Calculated properties

In the lab, AuIn2 (Fm-3m) shows a formation enthalpy of -18 kcal/mol (298.15 K).
Task: estimate the r2SCAN-L result for AuIn2 (Fm-3m).
Answer: formation enthalpy -0.2 eV/atom